Q: What does harmonic transition-state theory on optB88-vdW//rev-vdW-DF2 give for the reaction CHC(C)O* → CCO* + CH* on Ir(100) (remark: the same calculation in rev-vdW-DF2 missed its lab check on barriers)?
A: The base-10 logarithm of the forward reaction rate constant in s⁻¹ at 200 °C is 6.3, the base-10 logarithm of the forward reaction rate constant in s⁻¹ at 300 °C is 7.6, the base-10 logarithm of the forward reaction rate constant in s⁻¹ at 400 °C is 8.5 and the log10 of the reverse rate coefficient in s⁻¹ per surface site at 300 °C, for unit coverages of the reacting species is -1.9.

Task: estimate the r2SCAN with half a core hole result for an O atom (of a hydroxyl; neighbours Zn at 2.08 Å (which has 4 O), In at 2.17 Å (6 O), Zn at 2.21 Å (6 O); H at 0.972 Å; 0.97 Å from the defect) at interstitial H (charge +1; as a hydroxyl; nearest metals Zn at 2.5 Å, In at 2.6 Å, Zn at 2.7 Å, Ga at 2.9 Å and Zn at 2.9 Å) in amorphous 2:1:1 indium-gallium-zinc oxide (1 eV broadening, energy scale calibrated to ZnO's measured peak) (remark: not checked against measurements; a learned potential made the glass; includes a lasting rearrangement of the glass).
Answer: peak photoabsorption cross section in the single-peaked O K-edge spectrum 1.48 Mb

Q: What does DFT-HSE06 give for an O atom (bonded to 1 Zn at 1.99 Å and 2 In at 2.04 Å; 3.5 Å from the defect's centre; 1.2 Å into the amorphous InGaZnO4 from the interface) at an O vacancy with added H (charge +1; 1.3 Å into the amorphous SiO2 from the interface) in a stack of amorphous SiO2/amorphous InGaZnO4 heterostructure (remark: one small model of the interface; includes a wider rearrangement of the stack; atoms move off their sites; the passivant doesn't stay bonded at the defect; a lower structure may be missing)?
A: The ground-state IAO charge of O is -0.98 e.

Q: What does HSE06-D3(BJ)//r2SCAN+rVV10 give for the ligand transfer F* + CH3COOH → CH3COO* + HF, which hands CH3COO to a top Zr atom (originally bonded to 6 F) on β-ZrF4(100) surface (1.54 nm² cell) (remark: r2SCAN+rVV10 missed its lab check on barriers; a lower path may exist; the product has a lower form)?
A: The highest overall barrier between any state and a later state, with the desorption step counted is 1.91 eV.

Task: estimate the r2SCAN ΔSCF on r2SCAN+rVV10 geometries result for a surface O atom (bonded to 2 Zn, and to Sn of the adsorbate; 0.2 Å above the adsorbate-free surface's top heavy atom) beside the adsorbed product of the step O-H* + Sn(iPr)(NMe2)3 → O-Sn(iPr)(NMe2)2* + HNMe2 on hydroxylated wurtzite ZnO(0001) (5.6 bridging OH/nm²) (coverage 0.92 per nm²) (remark: its lab check passed, but had no case like this; the slab has an unscreened polarization field; the product may have lower forms).
Answer: final-state contribution to the O 1s core-level shift relative to the substrate peak -0.04 eV

Task: estimate the DFT-r2SCAN result for an O atom (bonded to 1 Ga and 2 Zn; to 1 Ga and 3 Zn without the defect; 2.17 Å from the defect) at an O vacancy (charge +2; the missing O was bonded to 1 Ga and 3 Zn; nearest metals Ga at 2.1 Å, Zn at 2.4 Å, Zn at 2.4 Å, Zn at 2.6 Å and Zn at 3.3 Å) in amorphous Ga-Zn oxide (Ga:Zn = 1:2) (remark: not checked against measurements; a learned potential made the glass; includes a lasting rearrangement of the glass; without the cell's charged background, about 0.2 eV higher per unit of positive charge; with the core hole its sign may differ).
Answer: ΔEB(O 1s, initial state) with respect to the pristine-film O average 0.18 eV and initial-state oxygen 1s core-electron binding energy minus that of the same atom without the defect 0.00 eV

Task: estimate the DFT-PBEsol result for palladium atoms randomly occupying aluminum lattice sites in cubic Al in Fm-3m, #225 (2.9 per 100 lattice sites).
Answer: typical nearest-neighbour Pd–Pd separation 4.39 angstrom, typical nearest-neighbor distance from Pd to Al 2.75 angstrom and typical nearest-neighbour Al–Al separation 2.81 angstrom

Task: estimate the DFT-PBEsol result for the band of the bend of OH bonded to Si (the lower in wavenumber of 2 such; one mode per cell) at the reacting site after the step Zn-O-H* + Hf(NMe2)4 → Zn-O-Hf(NMe2)3* + HNMe2 (earlier: ZnMe2 binds at O-H and loses Me as CH4, then H2O replaces the grafted group's Me with OH, releasing CH4) on α-cristobalite SiO2(101) surface with 4.9 single silanol groups per nm² (1.6 nm² cell) (remark: not checked against measurements; the product may have lower forms; rough, from few k-points).
Answer: IR intensity per cell summed over both in-plane directions 67 km/mol